Calculations on the reaction Rh(acac)(cod)* → Rh(acac)* + cod* on Rh(111) precovered with 10.2 H per nm² (1.57 nm² cell, acac: acetylacetonate, cod: 1,5-cyclooctadiene) with harmonic transition-state theory on RPBE//rev-vdW-DF2 (remark: only an estimate, as no saddle converged; may be too fast, as any rise to the separated fragments isn't counted; the reactant is unbound in this method, so this means little) yield a log10 of the forward rate constant in s⁻¹ (200 °C) of 1.2, a log10 of the forward rate constant in s⁻¹ (300 °C) of 3.9 and a log10 of the forward rate constant in s⁻¹ (400 °C) of 5.7.
Calculations on interstitial N in wurtzite AlN in P63mc (net spin 2 μB at charge +1 and 1 μB at charge 0) with HSE06 (remark: from an extrapolated curve; such barriers missed their lab check, and real ones can be far lower) yield a classical capture barrier from the configuration-coordinate curves (electron capture at charge +1) of 1.30 eV.